Relaxed structures from a DFT study of these cases:
- an S vacancy with added 2 F near the interface of amorphous HfO2 on monolayer WS2
- an S vacancy near the interface of amorphous HfO2 on monolayer WS2

They can include metastable forms and reference structures, such as a clean host or a free molecule. Learned potentials proposed many of the starting structures, and made any amorphous part.

A periodic cell (F2H8Hf46O96S31W16, charge -2), relaxed in r2SCAN+rVV10:
199
Lattice="12.6808 0 0 0 10.9819 0 0 0 19.6542" pbc="T T T"
S 0.313 1.525 1.349
S 1.956 9.684 1.253
S 3.592 1.552 1.37
S 2.013 4.229 1.403
S 0.378 6.956 1.366
S 3.605 6.988 1.385
S 11.417 9.789 1.406
S 9.864 1.566 1.549
S 5.183 4.275 1.477
S 11.457 4.251 1.467
S 9.875 7.014 1.512
S 6.771 7.083 1.541
S 8.288 9.835 1.532
S 5.17 9.854 1.476
S 6.731 1.533 1.563
S 8.316 4.296 1.556
W 1.964 0.544 2.746
W 1.999 6.078 2.936
W 0.384 8.824 2.878
W 3.526 8.857 2.911
W 11.505 0.619 3.007
W 0.419 3.322 2.969
W 3.6 3.335 2.997
W 5.152 6.131 3.023
W 11.507 6.096 3.006
W 9.895 8.862 3.034
W 8.33 0.646 3.133
W 5.048 0.684 3.062
W 6.73 3.383 3.102
W 9.914 3.38 3.105
W 8.317 6.127 3.109
W 6.7 8.907 3.072
S 1.956 9.801 4.414
S 0.572 1.47 4.475
F 3.942 1.894 4.463
S 2.002 4.245 4.526
S 0.45 7.032 4.488
S 3.525 7.056 4.515
S 11.544 9.735 4.513
S 5.111 4.327 4.598
S 11.574 4.28 4.588
S 9.953 7.036 4.62
S 6.691 7.07 4.627
S 5.028 9.805 4.576
S 8.306 9.757 4.628
S 6.679 1.54 4.658
S 9.991 1.536 4.681
S 8.319 4.299 4.682
F 3.294 0.261 6.187
H 9.01 10.074 6.714
H 11.445 7.496 7.037
H 9.19 3.376 7.184
O 12.213 10.664 7.25
O 12.279 2.534 7.372
O 12.332 7.53 7.416
O 9.478 10.609 7.364
Hf 10.956 1.136 7.494
O 2.951 2.507 7.455
H 6.541 5.393 7.465
O 7.038 6.224 7.576
O 1.744 4.816 7.679
O 3.904 6.455 7.734
O 9.138 2.764 7.937
O 5.627 3.829 7.861
O 4.609 9.673 7.899
O 2.187 9.662 8.012
Hf 3.386 0.543 8.09
O 5.467 1.039 8.251
Hf 3.8 4.504 8.295
Hf 1.236 2.897 8.423
O 11.228 4.945 8.367
Hf 0.275 9.299 8.412
O 7.825 8.9 8.523
Hf 0.304 5.842 8.607
Hf 6.882 2.537 8.677
Hf 3.524 8.122 8.654
Hf 6.24 10.145 8.886
O 1.533 7.478 9.122
O 1.366 1.052 9.179
O 7.786 0.612 9.27
Hf 7.471 6.945 9.307
O 10.72 0.684 9.408
Hf 9.371 9.981 9.422
O 9.396 6.396 9.486
O 10.979 8.796 9.483
O 7.749 4.392 9.61
O 5.59 7.987 9.633
Hf 9.871 4.35 9.661
O 3.156 3.172 9.787
O 0.774 4.257 9.932
O 4.033 5.45 10.232
O 3.455 0.092 10.266
O 0.699 9.711 10.382
O 12.452 6.523 10.536
O 6.241 2.486 10.552
O 11.392 3.142 10.625
O 3.331 8.23 10.787
O 6.085 10.512 10.821
O 8.706 8.485 10.904
O 8.847 2.602 11.021
Hf 10.487 7.311 10.996
Hf 1.529 0.515 11.115
O 6.791 6.165 11.181
Hf 1.143 7.951 11.205
Hf 10.618 1.492 11.318
Hf 4.901 6.91 11.316
O 9.177 10.87 11.339
Hf 7.406 1.01 11.438
O 10.522 5.288 11.433
Hf 3.281 3.981 11.567
Hf 7.141 4.102 11.6
Hf 12.468 4.638 11.69
Hf 4.298 10.135 11.827
O 1.789 5.351 12.036
O 12.352 0.723 12.192
O 2.083 2.248 12.156
O 11.918 8.253 12.188
O 5.223 4.164 12.397
O 5.494 8.556 12.527
O 2.335 10.208 12.483
Hf 8.553 9.25 12.802
O 9.579 7.348 13.045
O 4.807 0.563 13.066
O 7.175 2.367 13.065
O 8.494 4.631 13.081
O 1.819 7.838 13.057
O 4.056 6.467 13.178
O 7.42 10.821 13.201
O 10.112 1.658 13.307
O 12.59 3.538 13.427
O 10.243 9.797 13.57
O 12.479 6.117 13.699
O 3.09 3.976 13.772
Hf 2.086 6.034 14.035
Hf 11.49 0.329 14.142
Hf 11.36 7.908 14.11
Hf 1.628 2.546 14.173
Hf 8.846 2.965 14.306
O 6.33 5.919 14.267
Hf 6.172 0.843 14.45
Hf 8.361 6.242 14.439
Hf 5.314 7.701 14.358
O 7.488 8.27 14.432
Hf 1.912 9.419 14.395
Hf 4.951 4.431 14.517
O 12.559 9.56 14.583
O 2.044 0.502 14.7
O 3.851 9.044 14.877
O 5.096 2.454 15.176
Hf 11.868 4.736 15.219
O 10.296 6.122 15.188
O 0.076 1.706 15.377
O 1.244 4.533 15.376
O 1.643 7.503 15.406
O 7.831 1.728 15.544
O 10.491 3.217 15.499
O 3.743 5.809 15.53
O 8.119 4.48 15.55
O 6.007 10.257 15.687
O 10.509 0.486 15.832
O 10.248 8.659 15.915
O 2.581 2.56 16.149
O 5.546 7.761 16.394
O 12.293 6.491 16.473
O 8.166 6.896 16.539
O 5.597 4.451 16.637
Hf 7.372 8.847 16.612
Hf 1.603 0.68 16.746
O 1.957 9.635 16.669
Hf 4.207 9.473 16.877
Hf 11.538 2.038 17.065
Hf 4.541 2.42 17.142
O 12.135 4.035 17.204
Hf 10.486 7.073 17.156
O 8.397 10.456 17.178
O 3.656 0.49 17.333
Hf 1.544 3.95 17.34
Hf 1.143 7.698 17.288
O 12.395 0.085 17.446
Hf 7.515 5.012 17.369
Hf 10.59 10.136 17.397
Hf 8.056 1.486 17.5
Hf 4.108 5.96 17.504
O 3.37 7.887 17.826
O 6.117 1.512 17.919
O 1.942 5.894 17.893
O 0.873 2.171 18.035
O 11.944 8.432 17.954
O 8.146 3.365 18.147
O 3.561 3.965 18.096
O 10.06 1.211 18.203
O 5.976 9.385 18.171
O 9.487 5.595 18.257
O 9.346 8.495 18.348
O 5.969 6.021 18.538
H 6.162 10.233 18.601
H 9.886 4.821 18.672
H 6.165 6.725 19.174
H 9.328 8.283 19.29

A periodic cell (F2H8Hf46O96S31W16, charge -1, net moment 1 μB), relaxed in r2SCAN+rVV10:
199
Lattice="12.6808 0 0 0 10.9819 0 0 0 19.6542" pbc="T T T"
S 2.124 9.67 1.313
S 0.473 1.5 1.386
S 3.736 1.501 1.441
S 2.163 4.219 1.422
S 0.542 6.938 1.399
S 3.76 6.981 1.424
S 11.594 9.757 1.433
S 6.92 1.506 1.53
S 11.631 4.222 1.49
S 5.343 4.256 1.466
S 6.932 7.031 1.529
S 10.049 6.978 1.516
S 5.334 9.804 1.486
S 8.456 9.791 1.534
S 10.036 1.525 1.563
S 8.491 4.259 1.555
W 2.068 0.521 2.832
W 0.548 8.793 2.923
W 11.664 0.584 3.042
W 0.587 3.301 3.008
W 3.756 3.341 2.987
W 2.155 6.057 2.97
W 5.318 6.092 3.033
W 11.671 6.066 3.03
W 3.71 8.844 2.967
W 10.063 8.824 3.044
W 5.3 0.634 3.051
W 8.479 0.608 3.131
W 6.892 3.343 3.089
W 10.079 3.345 3.116
W 8.481 6.093 3.105
W 6.866 8.855 3.073
F 4 1.739 4.304
S 0.68 1.458 4.54
S 0.605 6.997 4.531
S 3.702 7.02 4.545
S 11.693 9.698 4.546
S 2.107 9.753 4.469
S 2.178 4.222 4.553
S 5.275 4.272 4.602
S 11.725 4.252 4.614
S 6.861 7.024 4.633
S 10.104 6.999 4.629
S 8.468 9.715 4.624
S 5.234 9.78 4.597
S 6.857 1.518 4.668
S 10.124 1.498 4.681
S 8.474 4.264 4.676
F 3.4 0.282 6.154
H 9.005 10.069 6.733
H 11.356 7.5 7.086
H 9.167 3.391 7.194
O 12.15 10.672 7.24
O 12.241 2.542 7.341
O 2.89 2.496 7.43
O 12.269 7.539 7.397
O 9.416 10.655 7.377
Hf 10.911 1.154 7.532
H 6.487 5.393 7.483
O 6.983 6.229 7.572
O 1.696 4.823 7.661
O 3.851 6.47 7.725
O 9.105 2.765 7.935
O 5.571 3.835 7.852
O 4.565 9.677 7.895
O 2.136 9.684 7.968
Hf 3.343 0.548 8.08
O 5.421 1.047 8.25
Hf 3.75 4.521 8.297
Hf 1.188 2.902 8.415
O 11.175 4.954 8.353
Hf 0.224 9.307 8.403
O 7.781 8.913 8.515
Hf 0.252 5.849 8.597
Hf 3.47 8.137 8.646
Hf 6.832 2.546 8.683
Hf 6.194 10.154 8.885
O 1.476 7.499 9.098
O 1.304 1.059 9.17
O 7.738 0.628 9.276
Hf 7.422 6.958 9.303
O 10.687 0.684 9.434
Hf 9.322 9.994 9.434
O 9.346 6.407 9.48
O 10.927 8.803 9.47
O 7.7 4.396 9.603
O 5.542 7.997 9.628
Hf 9.822 4.363 9.659
O 3.097 3.18 9.769
O 0.719 4.269 9.915
O 3.402 0.099 10.249
O 3.987 5.452 10.223
O 0.648 9.72 10.367
O 12.404 6.533 10.525
O 6.186 2.499 10.554
O 11.342 3.152 10.617
O 3.276 8.235 10.774
O 6.037 10.521 10.819
O 8.658 8.497 10.899
O 8.795 2.616 11.028
Hf 10.438 7.321 10.992
Hf 1.472 0.524 11.107
O 6.741 6.175 11.175
Hf 1.091 7.961 11.194
Hf 10.566 1.51 11.333
Hf 4.85 6.919 11.307
O 9.126 10.883 11.346
Hf 7.353 1.021 11.441
O 10.473 5.299 11.428
Hf 3.233 3.981 11.56
Hf 7.093 4.115 11.599
Hf 12.42 4.647 11.682
Hf 4.246 10.148 11.817
O 1.742 5.351 12.024
O 2.031 2.256 12.145
O 12.303 0.733 12.198
O 11.868 8.265 12.181
O 5.173 4.175 12.394
O 5.434 8.565 12.518
O 2.282 10.215 12.471
Hf 8.504 9.262 12.799
O 9.526 7.359 13.042
O 1.766 7.844 13.045
O 4.753 0.58 13.055
O 7.121 2.379 13.069
O 8.441 4.643 13.086
O 4.004 6.473 13.172
O 7.366 10.831 13.202
O 10.058 1.668 13.318
O 12.535 3.543 13.418
O 10.193 9.804 13.573
O 12.425 6.122 13.685
O 3.039 3.978 13.764
Hf 2.034 6.039 14.022
Hf 11.439 0.335 14.145
Hf 11.31 7.915 14.104
Hf 1.574 2.552 14.163
Hf 8.79 2.976 14.312
O 6.276 5.929 14.271
Hf 5.257 7.709 14.347
Hf 6.117 0.859 14.441
Hf 8.307 6.254 14.438
O 7.431 8.284 14.425
Hf 1.859 9.426 14.382
Hf 4.899 4.439 14.51
O 12.508 9.565 14.586
O 1.988 0.509 14.694
O 3.798 9.059 14.868
O 5.047 2.469 15.179
Hf 11.814 4.746 15.207
O 10.242 6.133 15.185
O 0.023 1.714 15.379
O 1.189 4.538 15.363
O 1.601 7.51 15.393
O 10.436 3.229 15.501
O 3.685 5.809 15.525
O 7.773 1.741 15.552
O 8.067 4.495 15.559
O 5.951 10.278 15.686
O 10.452 0.497 15.835
O 10.194 8.672 15.919
O 2.529 2.565 16.145
O 5.489 7.777 16.385
O 12.243 6.506 16.451
O 8.111 6.921 16.544
Hf 7.311 8.87 16.587
Hf 1.545 0.688 16.741
O 5.54 4.465 16.652
O 1.904 9.643 16.664
Hf 4.145 9.48 16.868
Hf 11.481 2.053 17.061
Hf 4.487 2.424 17.141
O 12.082 4.05 17.198
Hf 10.438 7.082 17.152
O 8.339 10.463 17.205
O 3.597 0.498 17.34
Hf 1.489 3.956 17.325
Hf 1.094 7.703 17.273
Hf 7.453 5.035 17.367
Hf 10.537 10.144 17.39
O 12.338 0.098 17.456
Hf 7.997 1.503 17.505
Hf 4.051 5.962 17.494
O 3.318 7.892 17.831
O 6.056 1.514 17.943
O 1.889 5.896 17.894
O 0.817 2.185 18.039
O 11.909 8.433 17.955
O 3.506 3.964 18.105
O 9.998 1.242 18.207
O 8.059 3.385 18.168
O 5.918 9.399 18.166
O 9.437 5.603 18.256
O 9.331 8.502 18.371
O 5.907 6.078 18.546
H 6.111 10.268 18.55
H 9.833 4.806 18.626
H 6.094 6.899 19.02
H 9.348 8.287 19.309

A periodic cell (F2H8Hf46O96S31W16, charge -3, net moment 1 μB), relaxed in r2SCAN+rVV10:
199
Lattice="12.6808 0 0 0 10.9819 0 0 0 19.6542" pbc="T T T"
S 3.718 1.55 1.22
S 2.117 9.725 1.238
S 0.468 1.544 1.344
S 0.542 6.978 1.341
S 2.2 4.238 1.412
S 3.767 7.023 1.363
S 11.578 9.814 1.39
S 5.319 4.269 1.482
S 8.482 4.3 1.545
S 11.623 4.266 1.456
S 10.045 7.025 1.49
S 6.935 7.086 1.502
S 8.458 9.845 1.517
S 5.344 9.927 1.49
S 6.89 1.542 1.556
S 10.031 1.584 1.55
W 2.143 0.604 2.728
W 2.164 6.127 2.919
W 0.543 8.845 2.857
W 3.692 8.892 2.888
W 11.671 0.633 3.006
W 5.126 0.819 3.036
W 3.772 3.199 2.978
W 0.582 3.338 2.958
W 11.679 6.112 2.99
W 5.307 6.164 2.996
W 6.883 8.901 3.05
W 10.066 8.873 3.015
W 8.501 0.645 3.122
W 6.899 3.394 3.091
W 10.081 3.399 3.103
W 8.479 6.137 3.086
S 2.115 9.826 4.378
S 0.734 1.496 4.471
S 2.204 4.25 4.49
S 0.615 7.056 4.478
S 3.694 7.096 4.492
S 11.711 9.744 4.5
S 5.202 9.878 4.53
F 4.147 1.918 4.625
S 5.267 4.342 4.573
S 11.747 4.301 4.58
S 10.118 7.046 4.597
S 6.852 7.074 4.608
S 8.473 9.754 4.605
S 10.146 1.544 4.679
S 6.858 1.559 4.66
S 8.479 4.317 4.671
F 3.285 0.258 6.212
H 9.001 10.078 6.692
H 11.467 7.496 6.929
H 9.123 3.367 7.175
O 12.158 10.67 7.267
O 12.23 2.538 7.384
H 6.477 5.398 7.446
O 12.307 7.531 7.404
O 9.419 10.617 7.376
Hf 10.901 1.145 7.481
O 2.9 2.506 7.475
O 6.972 6.223 7.593
O 1.689 4.812 7.688
O 3.846 6.451 7.753
O 9.086 2.772 7.944
O 5.571 3.825 7.883
O 4.556 9.67 7.922
O 2.134 9.665 8.024
Hf 3.34 0.547 8.101
O 5.419 1.037 8.268
Hf 3.746 4.498 8.301
Hf 1.183 2.896 8.432
O 11.178 4.946 8.374
Hf 0.223 9.298 8.413
O 7.776 8.894 8.535
Hf 0.252 5.844 8.606
Hf 6.832 2.533 8.678
Hf 3.469 8.121 8.661
Hf 6.192 10.141 8.891
O 1.479 7.477 9.134
O 1.312 1.053 9.193
O 7.736 0.608 9.281
Hf 7.419 6.939 9.315
O 10.657 0.692 9.408
Hf 9.322 9.983 9.422
O 9.345 6.394 9.49
O 10.93 8.795 9.489
O 7.699 4.391 9.621
O 5.542 7.981 9.643
Hf 9.819 4.348 9.662
O 3.106 3.17 9.801
O 0.721 4.258 9.939
O 3.982 5.446 10.244
O 3.403 0.095 10.283
O 0.646 9.71 10.388
O 12.4 6.522 10.541
O 6.194 2.481 10.558
O 11.34 3.143 10.63
O 3.28 8.23 10.794
O 6.033 10.507 10.828
O 8.657 8.482 10.912
O 8.795 2.597 11.027
Hf 10.436 7.31 11
Hf 1.48 0.513 11.122
O 6.74 6.16 11.194
Hf 1.089 7.952 11.21
Hf 10.565 1.489 11.317
Hf 4.852 6.909 11.319
O 9.125 10.866 11.346
Hf 7.355 1.004 11.445
O 10.47 5.287 11.437
Hf 3.233 3.98 11.578
Hf 7.091 4.096 11.607
Hf 12.416 4.639 11.694
Hf 4.247 10.131 11.838
O 1.737 5.345 12.046
O 12.299 0.721 12.193
O 2.034 2.244 12.167
O 11.867 8.251 12.193
O 5.174 4.15 12.407
O 5.442 8.552 12.534
O 2.282 10.199 12.491
Hf 8.5 9.244 12.809
O 4.756 0.554 13.082
O 7.124 2.358 13.075
O 8.447 4.62 13.085
O 9.528 7.342 13.05
O 1.768 7.832 13.063
O 4.002 6.46 13.177
O 7.368 10.815 13.211
O 10.059 1.652 13.309
O 12.538 3.536 13.431
O 10.192 9.79 13.571
O 12.426 6.114 13.702
O 3.04 3.971 13.783
Hf 2.038 6.03 14.043
Hf 11.439 0.324 14.141
Hf 11.307 7.902 14.117
Hf 1.575 2.543 14.179
Hf 8.791 2.954 14.317
O 6.279 5.91 14.262
Hf 8.308 6.233 14.441
Hf 5.261 7.69 14.364
O 7.435 8.261 14.435
Hf 1.86 9.412 14.404
Hf 6.124 0.835 14.467
Hf 4.902 4.424 14.528
O 12.507 9.554 14.585
O 1.987 0.497 14.701
O 3.8 9.041 14.883
O 5.041 2.445 15.185
Hf 11.816 4.731 15.222
O 10.245 6.112 15.19
O 0.019 1.702 15.375
O 1.192 4.532 15.381
O 1.589 7.499 15.412
O 10.44 3.211 15.499
O 8.062 4.472 15.55
O 3.698 5.815 15.532
O 7.778 1.722 15.561
O 5.956 10.251 15.704
O 10.457 0.479 15.827
O 10.19 8.648 15.911
O 2.521 2.554 16.153
O 5.497 7.753 16.39
O 12.24 6.49 16.472
O 8.116 6.88 16.532
O 5.547 4.449 16.634
Hf 7.328 8.83 16.63
Hf 1.546 0.675 16.747
O 1.9 9.631 16.671
Hf 4.162 9.47 16.884
Hf 11.48 2.034 17.065
Hf 4.481 2.414 17.154
O 12.078 4.033 17.201
Hf 10.431 7.066 17.16
O 8.345 10.453 17.164
O 3.602 0.482 17.321
Hf 1.489 3.948 17.347
Hf 1.089 7.696 17.297
O 12.339 0.078 17.439
Hf 7.465 5.004 17.375
Hf 10.531 10.133 17.394
Hf 7.989 1.474 17.524
Hf 4.061 5.961 17.514
O 3.313 7.883 17.816
O 6.054 1.52 17.923
O 1.888 5.893 17.887
O 0.807 2.168 18.026
O 11.878 8.428 17.951
O 8.106 3.357 18.139
O 3.507 3.971 18.083
O 10.005 1.196 18.198
O 5.93 9.327 18.178
O 9.431 5.59 18.254
O 9.263 8.484 18.325
O 5.926 6.016 18.531
H 9.82 4.838 18.716
H 6.107 10.085 18.752
H 6.128 6.653 19.236
H 9.21 8.306 19.273

A periodic cell (F2H8Hf46O96S31W16, charge -2), relaxed in r2SCAN+rVV10:
199
Lattice="12.6808 0 0 0 10.9819 0 0 0 19.6542" pbc="T T T"
S 2.381 9.621 1.289
S 0.763 1.446 1.397
S 4.001 1.476 1.391
S 2.433 4.154 1.448
S 0.811 6.883 1.393
S 4.007 6.918 1.4
S 11.865 9.717 1.423
S 7.152 1.446 1.536
S 10.322 1.482 1.548
S 5.597 4.192 1.463
S 8.766 4.202 1.532
S 11.911 4.168 1.486
S 10.327 6.936 1.484
S 7.196 6.996 1.494
S 5.59 9.776 1.488
S 8.725 9.751 1.524
W 2.402 0.465 2.799
W 0.815 8.743 2.907
W 3.954 8.779 2.931
W 11.938 0.536 3.036
W 0.854 3.243 3.016
W 4.033 3.258 3.019
W 2.425 6.005 2.971
W 11.938 6.017 3.018
W 5.586 6.053 3.003
W 10.335 8.777 3.023
W 5.47 0.607 3.062
W 8.76 0.566 3.107
W 7.164 3.303 3.07
W 10.351 3.299 3.104
W 8.75 6.047 3.068
W 7.13 8.819 3.055
S 2.386 9.702 4.447
S 0.988 1.386 4.524
F 4.396 1.829 4.495
S 0.87 6.952 4.525
S 3.976 6.974 4.526
S 11.967 9.649 4.53
S 7.114 1.467 4.633
S 2.447 4.173 4.566
S 11.989 4.207 4.608
S 5.568 4.255 4.583
S 7.135 6.984 4.597
S 10.363 6.952 4.602
S 5.464 9.735 4.588
S 8.738 9.672 4.598
S 10.386 1.453 4.674
S 8.743 4.225 4.653
F 3.411 0.323 6.186
H 8.995 10.092 6.707
H 11.372 7.514 6.944
H 9.078 3.402 7.183
O 12.047 10.68 7.25
O 12.168 2.56 7.356
O 12.235 7.555 7.375
O 9.302 10.703 7.388
Hf 10.831 1.179 7.517
O 2.809 2.516 7.455
H 6.383 5.416 7.48
O 6.873 6.252 7.587
O 1.611 4.836 7.669
O 3.76 6.485 7.746
O 9.024 2.795 7.941
O 5.483 3.851 7.872
O 4.484 9.693 7.922
O 2.054 9.712 7.973
Hf 3.27 0.573 8.089
O 5.344 1.067 8.274
Hf 3.662 4.534 8.303
Hf 1.105 2.92 8.43
O 11.097 4.975 8.358
Hf 0.145 9.323 8.399
O 7.7 8.927 8.527
Hf 0.172 5.87 8.594
Hf 6.751 2.564 8.687
Hf 3.385 8.156 8.654
Hf 6.117 10.173 8.891
O 1.393 7.519 9.111
O 1.215 1.076 9.184
O 7.657 0.648 9.292
Hf 7.335 6.976 9.308
O 10.595 0.709 9.433
Hf 9.244 10.017 9.43
O 9.26 6.422 9.48
O 10.845 8.818 9.466
O 7.617 4.413 9.61
O 5.46 8.01 9.642
Hf 9.739 4.38 9.655
O 3.017 3.195 9.786
O 0.639 4.292 9.925
O 3.901 5.468 10.237
O 3.319 0.12 10.267
O 0.563 9.737 10.37
O 12.321 6.552 10.527
O 6.106 2.515 10.561
O 11.259 3.172 10.619
O 3.193 8.253 10.783
O 5.953 10.535 10.827
O 8.577 8.514 10.904
O 8.712 2.632 11.033
Hf 10.354 7.339 10.988
Hf 1.39 0.539 11.112
O 6.66 6.19 11.185
Hf 1.005 7.982 11.199
Hf 10.482 1.528 11.329
Hf 4.768 6.934 11.314
Hf 7.271 1.036 11.446
O 10.388 5.318 11.427
O 9.043 10.898 11.35
Hf 3.152 3.999 11.571
Hf 7.01 4.129 11.604
Hf 12.335 4.668 11.685
Hf 4.162 10.162 11.827
O 1.658 5.364 12.036
O 12.217 0.749 12.198
O 1.949 2.269 12.155
O 11.781 8.281 12.183
O 5.091 4.188 12.403
O 5.353 8.581 12.526
O 2.195 10.223 12.478
Hf 8.418 9.275 12.802
O 9.441 7.371 13.043
O 4.667 0.588 13.07
O 7.036 2.391 13.075
O 8.362 4.651 13.086
O 1.678 7.856 13.053
O 3.918 6.491 13.177
O 7.284 10.845 13.209
O 9.973 1.68 13.317
O 12.448 3.558 13.419
O 10.108 9.816 13.571
O 12.338 6.136 13.686
O 2.956 3.991 13.774
Hf 1.953 6.054 14.03
Hf 11.354 0.348 14.139
Hf 11.221 7.927 14.106
Hf 1.487 2.566 14.168
Hf 8.701 2.984 14.317
O 6.19 5.943 14.267
Hf 8.221 6.264 14.437
Hf 5.176 7.725 14.357
O 7.348 8.295 14.429
Hf 1.77 9.437 14.39
Hf 6.035 0.866 14.454
Hf 4.815 4.452 14.521
O 12.419 9.576 14.587
O 1.895 0.52 14.696
O 3.708 9.066 14.875
O 4.958 2.478 15.185
Hf 11.727 4.756 15.206
O 10.156 6.14 15.184
O 12.612 1.727 15.374
O 1.103 4.552 15.364
O 1.509 7.522 15.401
O 10.349 3.24 15.5
O 3.602 5.828 15.53
O 7.685 1.756 15.563
O 7.974 4.502 15.553
O 5.863 10.279 15.684
O 10.364 0.507 15.826
O 10.101 8.678 15.91
O 2.435 2.574 16.145
O 5.406 7.785 16.39
O 12.154 6.518 16.455
O 8.023 6.918 16.526
O 5.455 4.482 16.647
Hf 7.234 8.87 16.607
Hf 1.45 0.699 16.742
O 1.809 9.653 16.669
Hf 4.061 9.491 16.874
Hf 11.389 2.066 17.06
Hf 4.394 2.432 17.146
O 11.992 4.064 17.193
Hf 10.345 7.088 17.153
O 8.248 10.487 17.181
O 3.504 0.508 17.334
Hf 1.399 3.969 17.326
Hf 1.001 7.715 17.281
O 12.242 0.106 17.446
Hf 7.367 5.045 17.368
Hf 10.436 10.159 17.377
Hf 7.9 1.518 17.524
Hf 3.968 5.977 17.504
O 3.226 7.902 17.825
O 5.96 1.525 17.938
O 1.8 5.908 17.887
O 0.715 2.197 18.028
O 11.795 8.446 17.951
O 3.418 3.981 18.089
O 9.905 1.249 18.198
O 7.975 3.399 18.166
O 9.341 5.615 18.249
O 5.828 9.409 18.159
O 9.181 8.5 18.318
O 5.835 6.077 18.538
H 6.014 10.259 18.585
H 9.722 4.841 18.677
H 6.024 6.816 19.131
H 9.102 8.36 19.267
